Simulation summary

* monoclinic NiWTi2Si4 (Pm), -2% biaxial strain parallel to (100): GGA-PBEsol density of states within about 0.2 eV of the Fermi energy 0.456 states/eV per atom, E(ε) − E(0) 6.106 meV/atom, average in-plane stress (tensile positive) -3.859 GPa
* wurtzite MgO (P63mc), +3.38% shear strain between [1-100] and [11-20]: GGA-PBEsol softest optical mode frequency at q = 0 (negative if unstable) 187.1 cm^-1, ⟨ε∞⟩ 3.013 [lab value: unstrained MgO (Fm-3m): electronic permittivity = 3 (from n squared)]
* orthorhombic TaHfSi4 (F222): PET-OMat-S (machine-learned potential) V/N 15.4 Å³/atom
* trigonal CrTi2N3 (P-3m1): r2SCAN meta-GGA a-axis length 2.991 Å, lattice parameter c 7.242 Å, ρ_calc 5.616 g/cm^3, mean nearest-neighbour distance 2.094 Å, shortest bond length from Ti to its first coordination sphere 2.103 Å, longest Ti–X distance (X = first-shell neighbor) 2.132 Å
* cubic GaNiPdCu (F-43m), pressurized to 10 GPa: GGA-PBE V/N 12.4 Å³/atom
* CuAlCl4 (P-42c), +1.5% shear strain between [001] and [110]: GGA-PBEsol static εr 4.6
* fluorite ZrO2: vdW-DF-cx Voigt–Reuss–Hill shear modulus 112.0 GPa, Young's modulus E in the Hill approximation 293.3 GPa, C11 547.2 GPa, C12 110.3 GPa, C44 69.15 GPa [lab value: Young's modulus = 200 GPa (cubic, ceramic, 293 K), C11 = 410 GPa (cubic, single crystal, Y2O3-stabilised, 4-20 wt% Y2O3), C12 = 110 GPa (cubic, single crystal), C44 = 60 GPa (cubic, single crystal, Y2O3-stabilised, 4-20 wt% Y2O3); ZrO2 (monoclinic, P21/c): shear modulus = 96 GPa (polycrystal, 298 K)]
* monoclinic InScLa2O6 (P2_1/c), -1.2% biaxial strain parallel to (001): MACE-MPA-0 (machine-learned potential) E(ε) − E(0) 3.143 meV/atom, average in-plane stress (tensile positive) -3.020 GPa
* trigonal Zn3BeTe4 (P3m1): SevenNet-0 (machine-learned potential) V/N 27.8 Å³/atom
* LiBr, isolated sheet: LAK ionization energy 7.81 eV
* trigonal Ge2As2Te5 (P-3m1), +2% biaxial strain in (0001), no Poisson relaxation: rev-vdW-DF2 E(ε) − E(0) 7.522 meV/atom, average in-plane stress (tensile positive) 2.117 GPa
* orthorhombic Mo2WNb (Cmm2), ε_[100] = -1.5%, uniaxial: PET-OMat-S (machine-learned potential) E(ε) − E(0) 3.844 meV/atom, uniaxial tensile stress (negative in compression) -5.030 GPa